Computed values

r²SCAN+rVV10 predicts that the reaction La-O + NH3 → La-NH2 + H-O of one molecule with one La-O bond in vitreous LaAlO3 (at one 2.37 Å bond picked for a low product, with the attacked La bonded to 6 O, and the leaving O to 4 La at angles of 96°, 115° and 138° to the bond, in the product) (remark: a learned potential made the glass; other bonds change too; the attacked bond doesn't fully break) has an interatomic distance from the attacked La center to the leaving-group O of 2.64 Å, a distance of the molecule's nitrogen atom from the attacked lanthanum atom of 2.91 Å, a distance between the N of the molecule and the transferred H of 4.40 Å and a separation between the departing oxygen and the hydrogen being transferred of 0.98 Å.